Mo at the coincidence interface of Cu(111) with β-Si3N4(0001), most stable site, one solute atom per 0.50 nm², matched at 9:1 surface cells, rotated by 0°, Si3N4 strained by -0.3% and -0.3% by DFT-r2SCAN (remark: an idealized interface, with no sites tried inside the Si3N4) → nearest N neighbor distance of the Mo solute 2.01 Å, nearest Cu neighbor distance of the Mo solute 2.49 Å, nearest Si neighbor distance of the Mo solute 2.57 Å, Mo solute charge from Bader analysis 0.76 e, m_Hirshfeld of the Mo solute 0.98 μ_B, molybdenum solute atomic volume from Voronoi analysis 12.9 Å3
reaction NiCp(NO)* → Ni(Cp)* + NO* on Al/Ni-terminated NiAl(110) by harmonic transition-state theory on optB88-vdW//rev-vdW-DF2 (remark: the same calculation in rev-vdW-DF2 missed its lab check on barriers) → decadic logarithm of the forward rate coefficient in s⁻¹ at 200 °C 6.9, decadic logarithm of the forward rate coefficient in s⁻¹ at 300 °C 8.0, decadic logarithm of the forward rate coefficient in s⁻¹ at 400 °C 8.8, log10 of the reverse rate coefficient in s⁻¹ per surface site at 300 °C, for unit coverages of the reacting species 7.8, log₁₀ of the surface reaction probability per collision from the gas phase at 300 °C 0.0
β-Si3N4, point defect Ag_Si, charge -3, atom: N with 2 Si at 1.62 Å and 1 Ag at 2.24 Å, 2.2 Å from the defect by r²SCAN ΔSCF (remark: such values missed their lab check) → N 1s core-level shift relative to the same site in the perfect crystal -3.58 eV, N 1s binding energy minus its site-averaged value in the defect-free lattice -3.88 eV, initial-state term of ΔE_B(N 1s) (defective minus perfect crystal, same site) -3.37 eV, final-state contribution to the N 1s core-level shift relative to the same site in the perfect crystal -0.21 eV
amorphous SiO2 with 4.1 OH per nm², PCl3 adsorbed, 1.45 nm² cell by r²SCAN+rVV10 (remark: one patch of a glass that a learned potential made; the slab has a lower form) → dipole moment change per cell upon adsorption (positive end outward = positive) 0.04 e Å, vibrational zero-point term in the adsorption energy 0.01 eV, harmonic entropy change of adsorption, ΔS_ads(250 °C, 1 bar) -150 J/(mol K)
amorphous In-Ga-Zn-O (In:Ga:Zn = 1:1:2), In atom (bonded to 6 O; 3.89 Å from the defect) at an O vacancy (charge 0; the missing O was bonded to 2 In and 2 Zn; nearest metals Zn at 1.7 Å, In at 2.0 Å, In at 2.1 Å, Zn at 2.4 Å and In at 3.2 Å) by DFT-r2SCAN (remark: not checked against measurements; a learned potential made the glass; with the core hole its sign may differ) → initial-state contribution to the In 1s binding energy shift from the average over In atoms in the defect-free film 0.44 eV, initial-state chemical shift of the In 1s XPS binding energy from the same atom's defect-free value 0.14 eV
bare NiSi(010), in the setting Pnma, whose b is the shortest axis, Cl atom (in Cl2P; bonded to P, and to Ni of the surface) of reacted PCl3 (split into Cl2P (on Ni and Si) and Cl (on Si)), coverage 0.89 per nm² by r²SCAN ΔSCF on r²SCAN+rVV10 geometries (remark: its lab check passed, but had no case like this; the thin slab distorts; the surface is metastable, as it has a lower form; other products may be lower) → Fermi-referenced Cl 2p3/2 XPS binding energy calibrated to a single measured peak 199.41 eV
bare Ru(0001) slab, reaction [C6H17N2Si]* + MoO2Cl2 → Cl* + [C6H17N2Si]MoO2Cl* at a full inhibitor layer of bis(dimethylamino)dimethylsilane (bound by SiMe2(NMe2)2 → SiC6H17N2* + ½ H2; 1.9 per nm²), 1.57 nm² supercell by r²SCAN+rVV10 (remark: not checked against measurements; from a constrained structure, not a true saddle) → E_TS − E(separated reactants) -0.25 eV
amorphous InGaZnO4 quenched at 3 K/ps, Ga atom (with a share of the trapped electrons; neighbours O at 1.84, 1.89 and 1.90 Å; nearest metal In at 2.60 Å; 2.03 Å from the defect) at an O vacancy holding one H (charge -1; as H on metal; the missing O was bonded to 1 Ga and 3 Zn; nearest metals Zn at 2.0 Å, Ga at 2.0 Å, In at 2.1 Å, Zn at 2.8 Å and Ga at 2.9 Å) by LAK on r²SCAN geometries (remark: such values missed their lab check; a learned potential made the glass; metals trap two of the electrons, and in HSE06 such forms are almost never as stable as charge +1) → quadrupole interaction constant C_Q of the ⁷¹Ga nucleus -17.3 MHz, EFG asymmetry parameter η 0.36